Relaxed structures from a DFT study of a Ge dangling bond (backed by three Ge) near the interface of GeO2 on Ge(001)

They can include metastable forms and reference structures, such as a clean host or a free molecule. Learned potentials proposed many of the starting structures, and made any amorphous part.

A reaction's end (Ge124H8O63), relaxed in HSE06:
195
Lattice="11.3532 0 0 0 11.3532 0 0.4811 -0.3806 28.5721" pbc="T T T"
O 8.225 1.953 0.017
H 4.322 9.3 0.087
O 4.884 4.992 0.201
O 5.816 0.539 0.577
O 3.144 2.841 0.869
O 8.488 8.35 0.87
H 11.166 5.386 1.02
Ge 7.215 1.337 1.333
Ge 2.026 7.425 1.306
Ge 9.76 9.505 1.359
Ge 1.956 1.658 1.464
Ge 3.845 9.171 1.517
Ge 4.244 4.054 1.554
Ge 10.169 4.352 1.551
Ge 7.432 7.133 1.666
Ge 0.184 8.39 2.673
Ge 3.035 11.184 2.728
Ge 8.597 11.197 2.703
Ge 0.16 2.743 2.782
Ge 5.912 2.794 2.814
Ge 2.908 5.636 2.8
Ge 5.71 8.345 2.885
Ge 8.736 5.615 3.03
Ge 10.057 1.27 4.126
Ge 4.484 1.268 4.161
Ge 1.518 4.195 4.226
Ge 1.506 9.88 4.164
Ge 7.17 9.85 4.193
Ge 7.249 4.176 4.312
Ge 4.37 6.911 4.309
Ge 10.207 7.052 4.289
Ge 3.011 2.728 5.543
Ge 8.692 2.703 5.616
Ge 2.942 8.431 5.602
Ge 8.664 8.459 5.589
Ge 0.1 11.254 5.611
Ge 5.802 5.543 5.721
Ge 0.178 5.585 5.713
Ge 5.84 11.261 5.667
Ge 1.562 1.334 6.978
Ge 7.26 7.024 7.022
Ge 4.388 9.83 7.029
Ge 7.273 1.314 7.067
Ge 4.385 4.102 7.077
Ge 10.082 4.142 7.054
Ge 1.592 7.008 7.091
Ge 10.054 9.847 7.062
Ge 2.966 -0.087 8.409
Ge 0.172 2.733 8.447
Ge 8.654 5.586 8.429
Ge 5.83 8.422 8.446
Ge 8.666 -0.094 8.504
Ge 5.835 2.713 8.474
Ge 3 5.566 8.491
Ge 11.484 8.413 8.463
Ge 7.249 4.179 9.85
Ge 1.577 9.838 9.84
Ge 4.381 1.302 9.858
Ge 10.117 1.324 9.889
Ge 1.567 4.142 9.899
Ge 4.441 6.992 9.885
Ge 10.06 6.983 9.874
Ge 7.227 9.833 9.901
Ge 8.694 2.793 11.249
Ge 5.764 -0.113 11.288
Ge 11.539 -0.122 11.28
Ge 3.006 2.723 11.31
Ge 5.836 5.555 11.3
Ge 11.483 5.569 11.285
Ge 3.011 8.441 11.26
Ge 8.651 8.4 11.305
Ge 7.193 1.399 12.572
Ge 1.581 7.011 12.634
Ge 1.616 1.258 12.72
Ge 4.411 4.159 12.74
Ge 10.094 4.163 12.745
Ge 7.225 6.976 12.727
Ge 10.12 9.816 12.686
Ge 4.372 9.837 12.771
Ge 8.617 -0.027 13.886
Ge 5.842 2.725 14.138
Ge 11.561 2.688 14.082
Ge 2.955 5.61 14.086
Ge 5.774 8.372 14.146
Ge 11.579 8.391 14.118
Ge 8.67 5.606 14.155
Ge 2.982 -0.115 14.272
Ge 7.307 9.867 15.308
Ge 10.054 1.254 15.37
Ge 1.618 4.12 15.488
Ge 10.177 6.969 15.548
Ge 4.512 1.267 15.643
Ge 7.251 4.169 15.555
Ge 4.268 7.026 15.615
Ge 1.55 9.774 15.72
Ge 9.168 8.951 16.554
Ge 10.888 10.771 16.715
Ge 8.936 2.889 16.779
Ge 6.019 -0.219 16.895
Ge 3.329 3.036 16.905
Ge 11.341 5.269 16.88
Ge 5.635 5.459 16.871
O 10.078 4.111 17.294
Ge 2.949 8.401 17.273
O 4.492 4.248 17.491
H 6.907 0.633 17.8
H 0.58 5.638 18.219
O 6.384 6.419 18.167
O 8.428 8.815 18.166
O 10.827 0.136 18.347
O 8.458 2.168 18.327
O 2.538 2.467 18.381
Ge 4.7 9.726 18.382
O 2.096 7.415 18.551
O 10.684 7.475 19.338
O 3.975 11.077 19.261
O 6.763 3.915 19.57
O 5.52 8.729 19.602
Ge 6.366 7.212 19.725
Ge 9.21 8.384 19.658
O 1.115 9.697 19.662
Ge 8.26 3.025 19.823
Ge 0.969 7.966 19.781
Ge 11.103 10.762 19.898
Ge 2.631 2.963 20.048
O 9.655 3.993 20.183
O 3.869 4.163 20.267
O 7.965 7.458 20.426
O 1.137 3.744 20.452
O 9.737 9.829 20.495
Ge 5.519 4.412 20.712
Ge 3.999 0.234 20.913
O 5.648 6.137 20.915
O 11.569 0.665 20.97
O 2.915 1.58 21.061
O 8.046 1.922 21.152
O 5.62 0.707 21.343
Ge 10.982 3.867 21.304
O 1.258 7.536 21.446
O 3.537 10.242 21.905
Ge 6.588 1.926 22.113
O 10.934 5.373 22.134
O 5.89 3.528 22.171
O 10.71 2.688 22.546
Ge 11.3 1.058 22.644
O 5.702 8.412 22.573
Ge 0.453 6.711 22.771
Ge 4.455 9.505 23.18
O 10.152 -0.063 23.264
O 10.469 7.541 23.587
O 1.356 0.993 23.666
O 6.992 1.546 23.747
O 3.4 2.918 23.656
O 7.723 6.423 23.682
Ge 6.133 7.17 23.751
O 4.689 6.148 23.95
O 1.734 6.273 23.877
H 3.929 3.6 24.079
O 3.264 8.632 24.103
O 5.077 10.819 24.144
Ge 3.213 6.948 24.545
Ge 2.11 2.253 24.608
Ge 9.253 6.728 24.576
O 7.963 10.391 24.618
Ge 6.596 0.119 24.652
Ge 9.571 -0.283 24.9
O 0.921 3.487 24.894
O 10.05 5.273 25.134
O 6.05 8.218 25.157
O 10.468 9.779 25.63
H 9.566 0.995 25.715
O 2.811 1.542 26.038
Ge 11.236 4.319 25.999
O 8.74 7.639 25.992
O 6.438 0.664 26.302
O 3.122 6.725 26.275
Ge 7.101 8.003 26.512
O 1.694 10.239 26.481
O 10.338 3.065 26.829
O 0.526 7.752 26.932
Ge 11.556 9.459 26.924
Ge 2.666 0.179 27.095
O 0.94 5.096 27.164
O 6.457 6.564 27.238
Ge 1.785 6.625 27.424
O 6.877 9.43 27.486
O 4.202 10.793 27.473
Ge 5.941 10.926 27.556
H 9.741 6.333 27.679
O 7.917 4.14 27.783
H 10.082 5.913 28.189
Ge 9.318 3.194 28.255
O 1.792 0.671 28.521
Ge 6.909 5.405 28.465
O 10.86 9.903 28.466

A reaction's end (Ge124H8O63), relaxed in HSE06:
195
Lattice="11.3532 0 0 0 11.3532 0 0.4811 -0.3806 28.5721" pbc="T T T"
O 8.238 1.941 0.023
H 4.321 9.301 0.086
O 4.874 5.011 0.206
O 5.823 0.534 0.581
O 3.146 2.846 0.87
O 8.531 8.321 0.869
H 11.164 5.397 1.003
Ge 7.22 1.335 1.337
Ge 2.03 7.426 1.311
Ge 9.766 9.515 1.364
Ge 1.957 1.664 1.468
Ge 10.174 4.364 1.544
Ge 3.846 9.175 1.518
Ge 4.244 4.06 1.556
Ge 7.438 7.135 1.666
Ge 0.192 8.399 2.675
Ge 3.039 11.19 2.729
Ge 8.597 11.198 2.713
Ge 0.162 2.755 2.78
Ge 5.916 2.799 2.812
Ge 2.911 5.639 2.807
Ge 5.717 8.353 2.882
Ge 8.738 5.616 3.03
Ge 10.062 1.276 4.125
Ge 4.488 1.274 4.161
Ge 1.521 4.199 4.231
Ge 1.514 9.884 4.168
Ge 7.172 9.853 4.2
Ge 7.253 4.177 4.314
Ge 4.38 6.916 4.308
Ge 10.209 7.057 4.285
Ge 3.015 2.731 5.545
Ge 8.696 2.705 5.618
Ge 2.95 8.434 5.603
Ge 8.668 8.461 5.591
Ge 0.105 11.259 5.612
Ge 5.808 5.546 5.722
Ge 0.179 5.592 5.713
Ge 5.842 11.267 5.671
Ge 1.566 1.338 6.98
Ge 7.264 7.027 7.024
Ge 4.391 9.834 7.032
Ge 7.277 1.318 7.07
Ge 4.388 4.106 7.078
Ge 10.085 4.147 7.055
Ge 1.597 7.013 7.091
Ge 10.058 9.851 7.062
Ge 2.969 -0.084 8.411
Ge 0.175 2.738 8.448
Ge 8.658 5.589 8.431
Ge 5.835 8.425 8.447
Ge 8.669 -0.091 8.505
Ge 5.838 2.717 8.475
Ge 3.003 5.57 8.492
Ge 11.488 8.417 8.464
Ge 1.581 9.842 9.842
Ge 4.385 1.305 9.859
Ge 10.121 1.327 9.89
Ge 1.571 4.146 9.9
Ge 7.252 4.182 9.851
Ge 4.444 6.995 9.885
Ge 10.065 6.987 9.875
Ge 7.232 9.836 9.902
Ge 0.189 -0.119 11.281
Ge 5.768 -0.11 11.289
Ge 3.009 2.726 11.31
Ge 8.698 2.796 11.25
Ge 5.84 5.558 11.302
Ge 11.487 5.572 11.286
Ge 3.014 8.444 11.261
Ge 8.655 8.403 11.306
Ge 7.197 1.401 12.573
Ge 1.585 7.014 12.636
Ge 1.619 1.261 12.721
Ge 4.415 4.161 12.74
Ge 10.097 4.166 12.746
Ge 7.229 6.978 12.728
Ge 10.124 9.818 12.688
Ge 4.376 9.839 12.771
Ge 8.62 -0.025 13.887
Ge 5.846 2.727 14.138
Ge 11.564 2.69 14.082
Ge 2.959 5.612 14.086
Ge 5.777 8.375 14.147
Ge 11.583 8.393 14.119
Ge 8.674 5.609 14.156
Ge 2.985 -0.113 14.272
Ge 7.311 9.869 15.309
Ge 10.057 1.256 15.371
Ge 1.622 4.122 15.489
Ge 10.181 6.971 15.55
Ge 4.517 1.268 15.643
Ge 7.254 4.171 15.556
Ge 4.272 7.028 15.615
Ge 1.553 9.777 15.72
Ge 9.171 8.952 16.556
Ge 10.89 10.772 16.716
Ge 8.938 2.89 16.779
Ge 6.021 -0.219 16.896
Ge 3.334 3.037 16.904
Ge 11.345 5.269 16.881
Ge 5.638 5.46 16.872
O 10.082 4.111 17.295
Ge 2.951 8.402 17.272
O 4.494 4.25 17.492
H 6.908 0.633 17.803
H 0.585 5.635 18.22
O 6.388 6.419 18.168
O 8.43 8.815 18.168
O 10.827 0.137 18.349
O 8.457 2.17 18.326
O 2.545 2.463 18.379
Ge 4.701 9.726 18.383
O 2.097 7.415 18.548
O 10.685 7.473 19.338
O 3.974 11.077 19.262
O 6.756 3.912 19.569
O 5.519 8.728 19.603
Ge 6.366 7.211 19.726
Ge 9.21 8.383 19.659
O 1.115 9.696 19.659
Ge 8.256 3.026 19.822
Ge 0.97 7.966 19.779
Ge 11.103 10.762 19.898
Ge 2.629 2.962 20.045
O 9.649 3.997 20.182
O 3.864 4.165 20.269
O 1.13 3.738 20.439
O 7.964 7.457 20.427
O 9.739 9.827 20.496
Ge 5.515 4.411 20.712
Ge 3.997 0.235 20.914
O 5.647 6.136 20.915
O 11.571 0.662 20.972
O 2.913 1.581 21.061
O 8.043 1.922 21.152
O 5.619 0.707 21.344
Ge 10.979 3.867 21.298
O 1.262 7.534 21.443
O 3.534 10.246 21.907
Ge 6.587 1.925 22.114
O 10.938 5.371 22.13
O 5.885 3.527 22.171
O 10.707 2.689 22.542
Ge 11.293 1.058 22.643
O 5.694 8.41 22.574
Ge 0.45 6.713 22.765
Ge 4.452 9.507 23.183
O 10.138 -0.056 23.263
O 10.46 7.542 23.57
O 1.345 0.991 23.672
O 6.992 1.546 23.747
O 3.393 2.912 23.662
O 7.71 6.418 23.68
Ge 6.122 7.168 23.753
O 1.723 6.281 23.884
O 4.675 6.149 23.953
H 3.916 3.601 24.08
O 3.255 8.638 24.103
O 5.078 10.82 24.146
Ge 3.203 6.956 24.548
Ge 2.1 2.251 24.613
Ge 9.245 6.735 24.565
O 7.963 10.389 24.624
Ge 6.597 0.119 24.654
Ge 9.572 -0.283 24.903
O 0.914 3.49 24.895
O 10.041 5.282 25.133
O 6.031 8.215 25.16
O 10.497 9.79 25.619
H 9.563 0.992 25.721
O 2.796 1.534 26.041
Ge 11.229 4.326 25.996
O 8.736 7.685 25.951
O 6.442 0.664 26.305
O 3.104 6.745 26.28
Ge 7.103 8.006 26.501
O 1.71 10.21 26.513
O 10.325 3.073 26.825
Ge 11.55 9.461 26.94
O 0.494 7.75 26.994
Ge 2.666 0.173 27.103
O 0.931 5.101 27.163
O 6.483 6.551 27.218
Ge 1.777 6.626 27.436
O 6.874 9.424 27.489
O 4.207 10.8 27.481
Ge 5.946 10.925 27.559
H 9.562 5.838 27.668
O 7.903 4.119 27.807
H 9.99 6.312 28.046
Ge 9.321 3.185 28.263
O 1.791 0.673 28.527
Ge 6.907 5.407 28.469
O 10.834 9.929 28.466
